Computed values

Formula  Symmetry  Case  Theory  Remark  Calculated smallest direct gap [eV]  measured
Ga5P2As2Sb  C2, no. 5  (100) face, d_slab = 8.9 Å  HSE06  -  1.456  -
InRhF6  C2/m, no. 12  ultrathin sheet, 1L  HSE12  -  4.771  -
InGa2Te2Se  Cm, no. 8  -  r2SCAN+D3(BJ)  -  1.398  -
Sc2Zr2O7  C2/m, no. 12  (110) face, d_slab = 15.8 Å  mTASK  doubtful: the cells may differ in a second way, such as a distortion that only some of them made, so their differences needn't come from the stated change  5.532  -
Si7C  I-42m, no. 121  (100) face, d_slab = 10.3 Å  HISS  -  0.733  -
CdSe  P4_2/mnm, no. 136  (001) face, d_slab = 6.5 Å  GLLB-SC  -  2.774  bulk CdSe (hexagonal, P63mc): band gap = 1.74 eV
Be2Y2SiO7  P-42_1m, no. 113  (100) face, d_slab = 7.3 Å  HSE06  -  5.486  -
Pb3SnSe4  I4/mmm  (100) surface, 12.1 Å film  HISS  -  1.378  -